Computed values

| formula | space group | case | functional | remark | result |
|---|---|---|---|---|---|
| hafnium oxide (010) [Pbca]/silica (001) [P41212] interface, coincidence cell 2 | - | - | r²SCAN+rVV10 | - | closest atomic contact across the interface 1.64 Å; interfacial dipole shift -1.53 eV |
| tetragonal copper indium sulfide (101) covered by rhombohedral LiRhO2 (0001) | - | - | r²SCAN+rVV10 with HSE06 band edges | - | VBO (LiRhO2 relative to CuInS2) -0.222 eV; CBO (LiRhO2 relative to CuInS2) 1.97 eV |
| tetragonal thorium oxytelluride (001) covered by cubic titanium nickel tin (100) | - | - | r²SCAN+rVV10 with HSE06 band edges | - | VBO (TiNiSn relative to ThOTe) 0.205 eV; CBO (TiNiSn relative to ThOTe) 0.258 eV |
| hafnium oxide (010) [Pbca]/orthorhombic tantalum(V) nitride (110) interface | - | - | r²SCAN+rVV10 | - | interface separation energy 1.90 J m-2; closest atomic contact across the interface 2.05 Å; interfacial dipole shift -0.145 eV |
| amorphous silica–Pt3Cu interface | - | - | r²SCAN | a learned potential made the glass | effective work function (EWF) 4.76 eV; metal work function after separation from the dielectric 5.12 eV; work of adhesion Wad for rigid separation 0.476 J m-2 |
| Pm-3m FeCo(110) on P4/nmm AgLaOS(001) | - | - | r²SCAN+rVV10 | - | closest atomic contact across the interface 2.62 Å; interfacial dipole shift 0.994 eV |
| lanthanum oxyiodide/SiH van der Waals heterostructure | - | - | r²SCAN+rVV10 with HSE06 band edges | - | CBO (LaOI relative to SiH) 0.173 eV |
| cubic cadmium telluride (111)B covered by trigonal Mg4Ta2O9 (0001) | - | - | r²SCAN+rVV10 with HSE06 band edges | - | VBO (Mg4Ta2O9 relative to CdTe) -2.90 eV; CBO (Mg4Ta2O9 relative to CdTe) 1.70 eV |
| Na2Cd3F8 | R-3m | - | r²SCAN | - | in-plane strain for the best match to a 4H-SiC(0001) substrate without symmetry breaking 7.8 %; minimum coincidence cell area A_min on 4H-SiC(0001) for a misfit of at most 2% 156 Å²; lattice mismatch strain on 4H-SiC(0001) (best simple match that preserves symmetry) 7.8 %; in-plane strain for the closest simple match to a 4H-SiC(0001) substrate 7.8 % |
| CuCdGaS3 | C2221 | (310) surface | r²SCAN | - | surface energy per unit area 0.5 J m-2 |
| Os on AlGaAs2(001) | - | - | r²SCAN with HSE06 band edges | this method failed a lab check: a barrier's change between two contacts on one III–V crystal; this method failed a lab check: a barrier's change between two nitrides or other such compounds on Si or Ge | n-type Schottky barrier 0.906 eV; p-type Schottky barrier 0.833 eV |
| cubic FeNi3 (110)/hexagonal aluminum nitride (11-20) interface | - | - | r²SCAN+rVV10 | - | closest atomic contact across the interface 1.97 Å; interfacial dipole shift 0.0433 eV |
| cubic HfRu (100)/cubic ScPtSb (100) interface, coincidence cell 3 | - | - | r²SCAN+rVV10 | - | closest atomic contact across the interface 2.73 Å; interfacial dipole shift 0.472 eV |
| P63/mmc Ti(10-11) on P4/mmm FePd(101) | - | - | r²SCAN+rVV10 | - | closest atomic contact across the interface 2.38 Å |
| tantalum (111) contact to 1L-WS2 | - | - | r²SCAN+rVV10 with HSE06 band edges | this method failed a lab check: a barrier's change between two contacts, against spectra | n-type Schottky barrier 0.631 eV; p-type Schottky barrier 1.43 eV |
| junction between indium antimonide and InAs1−xSbx (x = 0.8125), pseudomorphic on InSb(001) | - | - | HSE06 with spin–orbit coupling | a layer has next to no gap | CBO (InAs0.1875Sb0.8125 relative to InSb) -0.225 eV; VBO (InSb relative to InAs0.1875Sb0.8125) 0.0178 eV; computed Eg(InSb) 0.0771 eV; computed Eg(InAs0.1875Sb0.8125) -0.130 eV |
| SrCu2O2 | I41/amd | (100) surface | r²SCAN | may be polar | surface energy per unit area 1.0 J m-2 |
| cubic zinc selenide (100)/monoclinic Ba2ZnO3 (001) interface | - | - | r²SCAN+rVV10 | - | interface separation energy 0.973 J m-2; closest atomic contact across the interface 1.88 Å; interfacial dipole shift 1.87 eV |
| film of fcc copper (111) on tetragonal Zr3GeO8 (103), coincidence cell 2 | - | - | r²SCAN+rVV10 with HSE06 band edges | this method failed a lab check: a barrier's change between two metals on one substrate | n-type Schottky barrier 2.30 eV; p-type Schottky barrier 3.42 eV |
| fcc aluminum (110)/tetragonal dysprosium oxytelluride (103) interface | - | - | r²SCAN+rVV10 | this method failed a lab check: work of separation | interface separation energy 1.04 J m-2 |
| double perovskite Ba2YSbO6 | - | start: r²SCAN | G₀W₀@r²SCAN | - | minimum direct G0W0 band gap (r2SCAN starting point) 6.34 eV; ΔEg (direct minus fundamental, G0W0 from r²SCAN) 0.00 eV |
| hcp osmium (0001)/orthorhombic antimony selenide (100) interface | - | - | r²SCAN+rVV10 | - | closest atomic contact across the interface 2.44 Å; interfacial dipole shift 0.641 eV |
| c-BN (110)/orthorhombic rhodium(III) oxide (001) interface | - | - | r²SCAN+rVV10 | - | interface separation energy 1.97 J m-2; closest atomic contact across the interface 1.46 Å; interfacial dipole shift -0.0432 eV |
| GaTi3N2 | P63/mmc | (10-10) surface | r²SCAN | - | surface energy per unit area 1.7 J m-2 |